Simulation summary

## Rb2PdO2 (space group Immm), (010) surface, 12.3 Å film
MS0 results
electron affinity: 1.3 eV

## Pd₂GeO₆, As_O (next to 2 Ge and 1 Pd) in a sheet, 1 in every 30 substituted
HSE results
remark: doubtful
electron affinity: 6.1 eV

## GaAl₃BAs₅(100) surface (space group Imm2), film thickness 7.7 Å
rMS-RPBEl results
electron affinity: 4.3 eV

## Sr2Ti2Bi2OF2 (space group I4/mmm), (100) surface, 4.1 Å film
GGA-PBEsol results
electron affinity: 3.3 eV

## GeSi₂(101) surface (space group I4₁/amd), d_slab = 15.2 Å, hydrogen termination
HSE results
electron affinity: 3.4 eV

## IrAsTe (space group Pca21), (010) surface, 18.5 Å film
r²SCAN results
electron affinity: 4.4 eV

## RbNaCdO₂(001) surface (space group C2/c), film thickness 4.8 Å
BEEF-vdW results
electron affinity: 2.2 eV

## YScN₂(010) surface (space group C2/m), film thickness 14.9 Å
GGA-PBEsol results
electron affinity: 3.0 eV

## K₂TeBr₄I₂(001) surface (space group C2/m), film thickness 12.9 Å
HSE results
electron affinity: 3.7 eV

## WMoS2Te2 (space group P2/m), sheet, 2 layers
optB88-vdW results
electron affinity: 5.0 eV

## InAl2As3 (space group Cc), (010) surface, 18.5 Å film
GGA-PBEsol results
electron affinity: 4.2 eV

## RbCaCO₃F(112̄0) surface (space group P6̄m2), film thickness 12.8 Å
HSE12 results
electron affinity: 1.2 eV